Computed values

| Formula | Case | Theory | Remark | Projected weight of the lowest-energy conduction band state on layer 1 from the bottom [%] | Projected weight of the lowest-energy conduction band state on layer 2 from the bottom [%] | Projected weight of the lowest-energy conduction band state on layer 3 from the bottom [%] | Projected weight of the lowest-energy conduction band state on layer 4 from the bottom [%] |
|---|---|---|---|---|---|---|---|
| few-layer WSe2 (4 layers, stacking order AbA CaC AbA BaB) | sites lettered from the bottom, anions in capitals | r2SCAN+rVV10 | not checked against measurements | 13 | 39 | 33 | 15 |
| a 4-layer stack of InSe in AbbA BccB AbbA BccB stacking | sites lettered from the bottom, anions in capitals | rev-vdW-DF2 with spin-orbit coupling | not checked against measurements | 23 | 28 | 26 | 23 |
| 4-layer stack of MoSi2N4 in AbBcBbA BcCaCcB CaAbAaC AbBcBbA stacking | sites lettered from the bottom, anions in capitals | HSE06 on r2SCAN+rVV10 geometries | not checked against measurements | 0.00 | 0.00 | 0.00 | 100 |
| AbA/BaB/AcA/CaC-stacked 4-layer WS2 | sites lettered from the bottom, anions in capitals | r2SCAN+rVV10 | not checked against measurements | 23 | 43 | 25 | 10 |
| MoS2 (4 layers, stacking order AbA CaC BcB CbC) | sites lettered from the bottom, anions in capitals | r2SCAN+rVV10 | not checked against measurements | 0.00 | 0.00 | 100 | 0.00 |
| 4-layer stack of BN in Ab Ca Bc Cb stacking | sites lettered from the bottom, anions in capitals | rev-vdW-DF2 with spin-orbit coupling | not checked against measurements | 36 | 38 | 21 | 5 |
| 4-layer stack of H-MoTe2 in AbA CaC BcB CbC stacking | sites lettered from the bottom, anions in capitals | HSE06 on r2SCAN+rVV10 geometries | not checked against measurements | 4 | 21 | 47 | 27 |